crystal	space group	theory	Bader partial charge averaged over Li sites [e]	Bader partial charge averaged over Ga sites [e]	Bader partial charge averaged over W sites [e]	Bader partial charge averaged over O sites [e]
LiGaW2O8	P2/c	DFT-r2SCAN	0.92	2.06	3.11	-1.15